DFT results

According to ωB97M-V//ωB97X-D3(BJ), gaseous C5F7 (SMILES FC1=[C]C(F)(F)C(F)(F)C1(F)F) (remark: not checked against measurements) has an adiabatic electron affinity of 3.53 eV.
According to PBE0-D3(BJ), gaseous (CH3)2NNH2 has a length of the longest N-H bond of 1.02 Å.